Within PBEsol, from the optical spectrum, SrSc2O2 [I4/mmm] (wavelength: 1550, thickness: 10) is found to have a ħω_p (Drude) of 2.77 eV.
tetragonal Ga$_{3}$PtLa [I$\bar{4}$m2, No. 119] was studied in r²SCAN, from the optical spectrum, where its ħω_p (Drude) equals 4.94 eV.
trigonal Sc$_{3}$SbSe$_{2}$ [P$\bar{3}$m1, No. 164] was studied in r²SCAN, from the optical spectrum, where its ħω_p (Drude) equals 4.00 eV.
Within r²SCAN, from the optical spectrum, tetragonal IrFe$_{6}$Si [P4/mmm, No. 123] is found to have a ħω_p (Drude) of 4.94 eV.